monoclinic PtSnSSe3 [Cm, no. 8] by LAK → electron effective mass 0.49 m0
monoclinic ZnN6 [C2, no. 5], +2.4% biaxial (010) strain at constant perpendicular cell length by BLYP → calculated Eg^dir 3.795 eV
CdHgZn2Te4 [Pm], -2.4% biaxial strain in the (001) plane by PET-OMat-S (machine-learned potential) → cell volume per atom 32.1 Å^3/atom
anatase TiO2 [I41/amd], +2.25% shear strain between [001] and [100] by optB88-vdW → calculated Eg^dir 2.353 eV [experiment: unstrained TiO2 (anatase, I41/amd): smallest direct gap 3.5 eV]